When the gas-phase reaction LaCp2(SiMe3) → LaCp2 + SiMe3 is calculated with PBE0-D3(BJ), the La-L bond length in the reactant (L = leaving ligand, bound through Si) is 3.045 Å, the total Wiberg-Mayer bond index to the leaving ligand is 0.80, the relaxed stretching force constant of the bond being broken is 73 N/m, the QTAIM charge of the leaving ligand in the reactant is -0.53 e and the De (frozen fragment geometries) is 237 kJ/mol.